[MACE-MPA-0 (machine-learned potential)] tetragonal TiMnAl2 (space group P4/mmm), neutral Al antisite on the Mn site (Al_Mn), relative to the pure elements, supercell of 32 atoms: formation enthalpy = 0.52 eV
[r2SCAN+SOC] monoclinic In3Ga3PSb5 (space group Cm), neutral H interstitial defect (H_i), relative to the pure elements, supercell of 36 atoms (remark: doubtful: the k-mesh, or the interpolation on it, may be too coarse): formation enthalpy = 1.22 eV
[MS-PBEl] tetragonal Y2TiPd9 (space group P4/mmm), neutral Y self-interstitial (Y_i), relative to the pure elements, supercell of 24 atoms (remark: doubtful: it includes the strain energy of another functional's geometry): formation enthalpy = 5.83 eV
[r2SCAN+rVV10] Pb3SnS4 (space group P21/m), neutral S vacancy (next to 5 Pb and 1 Sn), 32-atom cell, from the pure elements (remark: doubtful: it includes the strain energy of another functional's geometry): formation enthalpy = 2.53 eV
[GGA-PBEsol] AuAgTe4 (space group P2/c), neutral Ag-on-Au antisite, 24-atom cell, from the pure elements: formation enthalpy = 0.32 eV
[r²SCAN] tetragonal Pd2AuSn (space group P4/mmm), neutral Sn vacancy defect (Vac_Sn), relative to the pure elements, supercell of 32 atoms: formation enthalpy = 0.89 eV
[WC] rhombohedral Ca4RhAu3 (space group R-3m), neutral Rh antisite on the Au site (Rh_Au) (14-fold site), relative to the pure elements, supercell of 32 atoms (remark: doubtful: it includes the strain energy of another functional's geometry): formation enthalpy = 0.84 eV
[HSE] orthorhombic WMo2VTe8 (space group Pmm2), neutral Te vacancy defect (Va_Te) (site 3 of 4), relative to the pure elements, supercell of 24 atoms (remark: doubtful: it includes the strain energy of another functional's geometry): formation enthalpy = 1.67 eV
[GGA-PBEsol] Ga5P4Sb (space group Cm), neutral Ga interstitial, 30-atom cell, from the pure elements: formation enthalpy = 2.85 eV
[HSE] tetragonal CaY2In9 (space group P4/mmm), neutral In vacancy defect (Vac_In) (site 2 of 4), relative to the pure elements, supercell of 24 atoms (remark: doubtful: it includes the strain energy of another functional's geometry): formation enthalpy = 1.16 eV
[r²SCAN] tetragonal TiNb2TaC4 (space group P4/mmm), neutral C vacancy defect (Vac_C) (next to 2 Nb, 2 Ta and 2 Ti), relative to the pure elements, supercell of 32 atoms (remark: doubtful): formation enthalpy = 0.60 eV
[MS-PBEl] ScHf3Al8 (space group P3m1), neutral Hf vacancy (next to 12 Al, 1 Hf and 3 Sc), 36-atom cell, from the pure elements (remark: doubtful: it includes the strain energy of another functional's geometry): formation enthalpy = 2.32 eV
[vdW-DF3-opt2] tetragonal In3AlAs4 (space group I-42m), neutral In vacancy defect (Vac_In) (site 1 of 2), relative to the pure elements, supercell of 40 atoms (remark: doubtful: it includes the strain energy of another functional's geometry): formation enthalpy = 3.11 eV
[GGA-PBEsol] CsKAgSb (space group P21/m), neutral Sb vacancy, 32-atom cell, from the pure elements (remark: doubtful): formation enthalpy = 2.72 eV
[HSE] monoclinic Sc6Sb2As3Te (space group C2/m), neutral Te antisite on the As site (Te_As) (site 1 of 2), relative to the pure elements, supercell of 36 atoms (remark: doubtful: it includes the strain energy of another functional's geometry): formation enthalpy = 0.75 eV
[rev-vdW-DF2] cubic BaPt4In (space group F-43m), neutral In antisite on the Pt site (In_Pt), relative to the pure elements, supercell of 24 atoms: formation enthalpy = 0.32 eV